{"formula": "beta-Ga₂O₃", "sg": "C2/m", "case": "Mg–Al defect pair (Mg_{Ga}–Al_{Ga}), lowest-energy configuration for each charge state", "xc": "HSEsol", "remark": "the supercell may bias an open shell's anisotropy; not checked against measurements", "lowest principal value of the elastic dipole (positive if it expands the crystal) (charge 0) [eV]": -0.6, "middle principal value of the elastic dipole (positive if it expands the crystal) (charge 0) [eV]": 1.0, "highest principal value of the elastic dipole (positive if it expands the crystal) (charge 0) [eV]": 1.6}
{"formula": "HfSiO₄", "sg": "I4₁/amd", "case": "H–Al defect pair (Hᵢ–Al_{Si}), lowest-energy configuration for each charge state", "xc": "HSE06 hybrid DFT", "remark": "not checked against measurements", "lowest principal value of the elastic dipole (positive if it expands the crystal) (charge 0) [eV]": 4.0, "middle principal value of the elastic dipole (positive if it expands the crystal) (charge 0) [eV]": 9.4, "highest principal value of the elastic dipole (positive if it expands the crystal) (charge 0) [eV]": 13.0}
{"formula": "4H-SiC", "case": "C–C defect pair (Cᵢ–Cᵢ), lowest-energy configuration for each charge state", "xc": "HSE06 hybrid DFT", "remark": "not checked against measurements", "lowest principal value of the elastic dipole (positive if it expands the crystal) (charge 0) [eV]": 12.7, "middle principal value of the elastic dipole (positive if it expands the crystal) (charge 0) [eV]": 17.0, "highest principal value of the elastic dipole (positive if it expands the crystal) (charge 0) [eV]": 63.9}
{"formula": "GaN", "case": "vacancy–S defect pair (V_{N}–S_{N}), lowest-energy configuration for each charge state", "xc": "r2SCAN meta-GGA", "remark": "not checked against measurements", "lowest principal value of the elastic dipole (positive if it expands the crystal) (charge 0) [eV]": 4.0, "middle principal value of the elastic dipole (positive if it expands the crystal) (charge 0) [eV]": 10.5, "highest principal value of the elastic dipole (positive if it expands the crystal) (charge 0) [eV]": 26.0}
{"formula": "baddeleyite-type HfO₂", "case": "H–Nb defect pair (Hᵢ–Nb_{Hf}), lowest-energy configuration for each charge state", "xc": "DD-r2SCAN", "remark": "the supercell may bias an open shell's anisotropy; not checked against measurements", "lowest principal value of the elastic dipole (positive if it expands the crystal) (charge -1, Fermi level at the valence band top) [eV]": -2.3, "middle principal value of the elastic dipole (positive if it expands the crystal) (charge -1, Fermi level at the valence band top) [eV]": 3.0, "highest principal value of the elastic dipole (positive if it expands the crystal) (charge -1, Fermi level at the valence band top) [eV]": 7.2}